| crystal | space group | case | functional | remark | result |
|---|---|---|---|---|---|
| Cu | Fm-3m | free-standing 3.04 nm thick (100) film, 17 atomic layers | RPBE on rescaled r²SCAN geometries | not checked against measurements | excess energy over the bulk crystal (0 K) 0.060 eV/atom; excess energy per nominal surface area (0 K) 1.21 J/m² |
| gaseous GaCl(OEt) | - | name: chloro(ethoxo)gallium | ωB97M-V//ωB97X-D3(BJ) | not checked against measurements | vertical ionization energy 8.71 eV; adiabatic ionization energy 7.53 eV; vertical electron affinity 1.99 eV; adiabatic electron affinity 2.76 eV; anion vertical detachment energy 3.36 eV |
| zinc-blende Si0.5Ge0.5 | F-43m | Va(Si)–F(i) pair, alloy with ordered site occupancy, spin-only moment 2 μ_B at charge state -1, 1 μ_B at charge state -2 | r2SCAN | the same atoms are lower as another defect; the spin is unsure; one charge would lose its carrier to a band; this method missed its lab check | transition level above valence band (-1/-2) 0.81 eV; transition level below conduction band (-1/-2) -0.04 eV |
| layered hexagonal (held flat) AlN with In on 4.17% of the cation sites | - | stress-free, one quasi-random Al46In2N48 cell | r²SCAN+rVV10 | not checked against measurements | energy relative to the wurtzite phase 246.5 meV per formula unit |
| fluorinated β-Ga2O3(010), θ(F) = 11.6 nm⁻² | - | reaction Ga* + F* + H2O(g) → Ga(OH)* + HF(g) at a top Ga atom (originally bonded to 3 F and 2 O), cell area 1.37 nm² | HSE06-D3(BJ)//r²SCAN+rVV10 | not checked against measurements; the surface is metastable, as it has a lower form | reaction energy of the ligand's uptake -0.14 eV |
| L21 Ni2ZrAl | - | - | PBEsol + Boltzmann transport | the same calculation in r2SCAN missed its lab check; the lattice has imaginary phonons at 295 K in one or more functionals; the mean free path is too short for Boltzmann transport to be reliable | phonon-limited resistivity at 373 K 77.4 μΩ cm; phonon-limited resistivity at 673 K 125 μΩ cm |
| amorphous InGaZnO4 with a low mass density of 5.24 g cm⁻³ | - | O atom (bonded to 1 In, 1 Ga and 1 Zn; 3.62 Å from the defect) at an O vacancy holding one H (charge +1; as H on metal; the missing O was bonded to 1 In and 2 Zn; nearest metals Zn at 1.8 Å, In at 2.2 Å, Zn at 2.9 Å, Ga at 3.1 Å and Ga at 3.2 Å) | r2SCAN | not checked against measurements; a learned potential made the glass; without the cell's charged background, about 0.2 eV higher per unit of positive charge; with the core hole its sign may differ | initial-state O 1s binding-energy shift (relative to its element's mean in the defect-free film) -0.03 eV; initial-state O 1s binding-energy shift (relative to the same atom without the defect) 0.10 eV |
| pristine RuAl(110) | - | surface Ru atom (bonded to H, 6 Al and 4 Ru; level with the adsorbate-free surface's top heavy atom; one of 2 alike) beside reacted SiH3(NMe2) (split into C2H7NSi (on Al and Ru) and 2 × H (on Ru)), θ = 1.00 nm⁻² | PBEsol ΔSCF on r²SCAN+rVV10 geometries | its lab check passed, but had no case like this; its calibration, in a metal, may not carry over; other products may be lower | core-level Ru 3d5/2 binding energy (from the Fermi level, calibrated to one measured line) 278.65 eV |
| beta-Si3N4 | P6_3/m | Ti(i), charge +1, spin 3/2, about S6 symmetry, nucleus: Si with 4 N at 1.72 to 1.76 Å, 3.47 Å from the atom with the most spin, mean of 6 alike | HSE06 | the isotropic part lacks core polarization | principal ²⁹Si hyperfine value (smallest in size) -5.96 MHz; principal ²⁹Si hyperfine value (middle in size) -6.19 MHz; principal ²⁹Si hyperfine value (largest in size) -7.13 MHz |
| GaP | - | Mo(Ga), defect charge -1, concentration 1e20 cm⁻³, carrier-phonon scattering not included | PBEsol (partly with r²SCAN force constants) + T-matrix and Boltzmann transport | the same calculation in r2SCAN missed its lab check on dopants that give free carriers; the defect's scattering is probably a little low; from a small supercell, whose images affect the defect strongly | lattice thermal conductivity at 300 K (free paths limited by boundaries to 20 nm) 7.12 W/(m K); lattice thermal conductivity at 300 K (free paths limited by boundaries to 100 nm) 16.9 W/(m K); lattice thermal conductivity at 300 K (free paths limited by boundaries to 1000 nm) 38.6 W/(m K) |
| aqueous-phase scission of the indium–phosphorus bond in InCl2(H2O)-PH2 (a molecular model for InP) by H3PO4 | - | 3 additional explicit waters, etchant concentration 1 mol/L, via initial coordination of the entering group to the metal | ωB97M-V/C-PCM//B3LYP-D4 | this method missed its lab check; includes the metal's uptake of water; the metal may hold too few waters | Gibbs energy of the reactant complex relative to the separated reactants (25 °C) 11.7 kJ/mol; Gibbs energy of the first transition state relative to the separated reactants (In-O forms, 25 °C) 21.2 kJ/mol; Gibbs energy of the first intermediate relative to the separated reactants (with the bond whole and a new group other than water on the metal, 25 °C) -14.0 kJ/mol; Gibbs energy of the second transition state relative to the separated reactants (2 H transfers, 25 °C) 50.9 kJ/mol; Gibbs energy of the second intermediate relative to the separated reactants (with the bond whole and a new group other than water on the metal, 25 °C) -29.3 kJ/mol; Gibbs energy of the third transition state relative to the separated reactants (In-P breaks, 25 °C) 2.4 kJ/mol |
| amorphous TiO2 with 4.1 OH per nm², carrying the product of O-H* + Ru(EtCp)2 → O-Ru(EtCp)* + EtCpH | - | reaction Ru(EtCp)* + H2 → RuH(EtCp)* + H* (with that H on an atom that held the fragment), 1.46 nm² cell, gas at 10 Pa | transition-state theory on optB88-vdW//r²SCAN+rVV10 | not checked against measurements; one patch of a glass that a learned potential made | log10 of the reverse rate constant in s⁻¹ (250 °C) 5.3 |
| monoclinic HfO2 | P21/c | interstitial O next to interstitial O, charge +1, spin 1/2, about C1 symmetry, nucleus: O with 1 O at 1.46 Å and 3 Hf at 2.11 to 2.37 Å, part of the defect, 3.79 Å from the atom with the most spin | HSE06 | - | isotropic ¹⁷O hyperfine coupling a 0.74 MHz; axial ¹⁷O hyperfine coupling b (A∥ = a + 2b) -0.16 MHz; quadrupole coupling eQVzz/h of ¹⁷O -17.7 MHz; field-gradient asymmetry η 0.20; net spin on the atom (in its Voronoi cell) -0.001 electrons; net p spin on the atom (in its PAW sphere) -0.001 electrons |
| bare W(110) slab | - | reaction Mo(NtBu)2(NMe2)2 → Mo(NtBu)(NMe2)2* + NtBu* (Mo(NtBu)2(NMe2)2 = bis(tert-butylimido)bis(dimethylamido)molybdenum) at a full inhibitor layer of acetic acid (bound by AcOH → C2H3O2* + ½ H2; 7.4 per nm²), supercell area of 1.48 nm² | optB88-vdW//r²SCAN+rVV10 | not checked against measurements; a surface atom is drawn up, over an unknown barrier; from a constrained structure, not a true saddle | transition-state energy (relative to the separated reactants) 7.16 eV; activation barrier (from the adsorbed state) 8.06 eV; shift of the transition-state energy by the inhibitor (inhibited less uninhibited surface, each at its best site) 11.66 eV |
| SiH2CH2CHCH2* decomposition to CH2CHCH2* + SiH2* on an Ni-terminated δ-Ni2Si(100) slab with axes labelled so that b < a < c | - | - | rev-vdW-DF2 | this method missed its lab check | activation barrier from the adsorbed reactant 1.10 eV |
| H⁺ fragment ion production via e⁻ + CH2FCl → CHFCl + H⁺ + 2e⁻ in the gas phase | - | - | CCSD(T)//ωB97X-D3(BJ) | - | thermochemical threshold energy at 0 K 17.81 eV |
| Ta3N5 | Cmcm | Mo on Ta's site, on the 8f site with 6 N neighbours at a mean 2.09 Å | HSE06 | - | emission width at 300 K (hole capture at charge 0) 0.53 eV |
| RP-structured Ba3Zr2O7 | - | stress-free, space group I4/mmm, the ideal Ruddlesden-Popper cell's axes a ≤ b, single domain at 0 K and fixed strain | r²SCAN+rVV10 with PBEsol's Born charges and ε∞ | not checked against measurements; functionals give different space groups | permittivity between fields of ±1 MV/cm (along b) 42.0; polarization induced by 1 MV/cm (along b) 3.63 μC/cm²; energy density stored at 1 MV/cm (along b) 1.78 J/cm³ |
| amorphous W2N | - | - | r2SCAN | not checked against measurements; a learned potential made the glass | density 16.05 g/cm³; rough bulk modulus 280 GPa |
| In-Ga-Zn oxide (amorphous, 1:1:2 metal atomic ratio) | - | Zn atom (bonded to 4 O at 1.97 to 2.04 Å), non-defective cell, melt-quench realization 4 | r²SCAN with semicore states | such values missed their lab check; a learned potential made the glass | quadrupole coupling C_Q of ⁶⁷Zn 29.3 MHz |
| Ir(111) (clean surface) | - | B atom (in C2H6B; bonded to 2 C, and to 3 Ir of the surface) of reacted BMe3 (split into C2H6B (on Ir) and CH3 (on Ir)), θ = 0.98 nm⁻² | PBEsol ΔSCF on r²SCAN+rVV10 geometries | not checked against measurements; other products may be lower | core-level B 1s binding-energy shift (relative to B bonded to 3 C in gaseous BMe3, after adding the adsorbate-free surface's work function) -1.79 eV |
| CuNbTe2 | P2_1/m | DFT-r2SCAN optimised structure, b_0 < a_0 < c_0 | r²SCAN + Boltzmann transport with a constant mean free path | this method missed its lab check; the bands' parts of the mean Hall coefficient nearly cancel, so unequal scattering could change even its sign; so anisotropic that a polycrystal's value can lie far from the mean | apparent carrier density from the size of the mean Hall coefficient at 295 K 2.50 ×10²² cm⁻³; Hall mobility at 295 K per nm of mean free path 0.615 cm²/(V s) |
| CH2ICHO on Ru(0001) | - | - | r²SCAN+rVV10//rev-vdW-DF2 | the same calculation in rev-vdW-DF2 missed its lab check on binding energies; some starts fell apart, so it may be short-lived | harmonic free energy of adsorption at 10 Pa (200 °C) -1.07 eV; harmonic free energy of adsorption at 10 Pa (300 °C) -0.78 eV; harmonic free energy of adsorption at 10 Pa (400 °C) -0.50 eV |
| H-terminated Si(100)-(2×1), one H per dimer atom | - | etch step (*Si)2(*SiH)SiH + HCl(g) → (*Si)2(*SiH)SiCl + H2(g) (HCl replacing H), cell area 1.18 nm² | transition-state theory on rev-vdW-DF2//r²SCAN+rVV10 | r2SCAN+rVV10 missed its lab check on barriers | log10 of the rate of crossing the barrier in s⁻¹ (from the gas at 1 Torr, per free site, 25 °C) -13.5; log10 of the rate of crossing the barrier in s⁻¹ (from the gas at 1 Torr, per free site, 250 °C) -6.2; log10 of the rate of crossing the barrier in s⁻¹ (from the gas at 1 Torr, per free site, 600 °C) -2.3; log10 of the rate constant of crossing the barrier in s⁻¹ (from the adsorbed state, 25 °C) -6.9; log10 of the rate constant of crossing the barrier in s⁻¹ (from the adsorbed state, 250 °C) 1.3 |